DFT results

We ran DFT (PBE) on trigonal CdMnSeTe (No. 156) and found that its volume is 31 Å³ per atom. When hexagonal WVS2Te2 (No. 187) is calculated with PBE+D3(BJ), the volume is 20 Å³ per atom. When hexagonal Ta4Ru2C3N3 (No. 189) (ε_biax = +3% in the (10-10) plane, all other strains zero) is calculated with DFT (PBEsol), the mean distance to the nearest neighbour is 2.208 Å, the shortest distance from N to its first shell of neighbours is 2.189 Å and the longest distance from N to its first shell of neighbours is 2.452 Å. In the lab, Se (P3121) shows a = 4.364, c = 4.959 Å (grey, hexagonal (A8), 293 K) and a density of 4.79 g/cm³ (metallic, 298 K). We ran r2SCAN+D3(BJ) on trigonal Se (No. 152) and found that its lattice constant c is 5.023 Å, its density is 4.836 g/cm³, its mean distance to the nearest neighbour is 2.383 Å, its shortest distance from Se to its first shell of neighbours is 2.383 Å and its longest distance from Se to its first shell of neighbours is 2.383 Å. We ran DFT (PBE) on monoclinic P2SiWO8 (No. 6) and found that its calculated smallest direct gap is 1.263 eV. We ran PET-OMat-S (machine-learned potential) on monoclinic Ag5NiSn2 (No. 6) (remark: without LO-TO splitting) and found that its top optical phonon is 162 cm⁻¹. We ran r2SCAN+rVV10 on a 2D sheet of CoPS4 (remark: doubtful: it includes the strain energy of another functional's geometry) and found that its energy of formation is -0.4 eV per atom. When MgAg2In (Fm-3m) (-4.5% uniaxial strain along [111], other dimensions held) is calculated with DFT (PBE), the uniaxial stress, positive in tension is -7.842 GPa. We ran DFT-LDA on tetragonal Hf2SnSiO8 (No. 119) (-1.5% (001) biaxial strain) and found that its energy relative to the unstrained cell is 6.611 meV/atom and its mean in-plane stress, positive in tension is -6.251 GPa. Measurements on unstrained HgS (β, F-43m) find an electron mass of 0.028 m_e. When α-HgS (ε_biax = -3% in the (0001) plane, all other strains zero) is calculated with DFT (r2SCAN), the mean electron mass is 0.51 electron masses. Experimentally, unstrained HfO2 (monoclinic, P21/c) has a band gap of 5.8 eV. We ran HSE06@PBE on monoclinic HfO2 (P21/c) (-3% uniaxial strain along [001]) and found that its calculated band gap is 6.1 eV. When orthorhombic ordered W0.5Mo0.5O3 (No. 25) is calculated with DFT (PBEsol), the lattice constant a is 3.770 Å, the lattice constant b is 7.498 Å, the lattice constant c is 3.945 Å, the density is 5.597 g/cm³, the mean distance to the nearest neighbour is 1.820 Å and the shortest distance from Mo to its first shell of neighbours is 1.720 Å. We ran DFT (PBE) on Na6MnSi3P (P63mc) and found that its largest spin moment on one atom is 1.060 μB. We ran DFT (PBE) on orthorhombic GeSi2O6 (No. 21) (+1% uniaxial deformation along [001]) (remark: doubtful) and found that its hole mass (harmonic mean over directions) is 2.876 m_e. When Pr5Co3Al2 (I213) is calculated with DFT (PBE), the lattice constant a is 9.768 Å. When monoclinic InGa3Al2N6 (No. 8) (+1% uniaxial deformation along [010]) is calculated with MACE-MPA-0 (machine-learned potential), the volume is 12 Å³ per atom. We ran PET-OMAD-S (machine-learned potential) on tetragonal Ta4BC (No. 124) and found that its volume is 13 Å³ per atom. When monoclinic CaSn3O4 (No. 8) is calculated with rev-vdW-DF2, the mean distance from the Ca site to its 5 nearest neighbours is 2.381 Å. We ran DFT (PBEsol) on orthorhombic ordered CoGe0.5Si0.5 (No. 26) (constrained to the Pd2GeSi lattice) (remark: doubtful) and found that its density of states within about 0.2 eV of the Fermi level is 0.870 states/eV per atom. When hexagonal WN (No. 187) (constrained to the TaN lattice) is calculated with LAK, the density of states within about 0.2 eV of the Fermi level is 0.541 states/eV per atom and the mean Fermi velocity is 6.663 10⁵ m/s. We ran HSE06@PBE on tetragonal Ge2SiN4 (No. 122) (+1.5% uniaxial deformation along [100]) and found that its calculated band gap is 3.7 eV. We ran DFT (PBE) on orthorhombic VW3Si8 (No. 71) and found that its energy of formation is -0.4 eV per atom. We ran GW (G0W0@PBE) on triclinic In2AlGaS6 (No. 1) and found that its calculated band gap is 2.7 eV. We ran DFT (PBEsol) on a 2D sheet of VFeCl6 and found that its work function is 6.2 eV.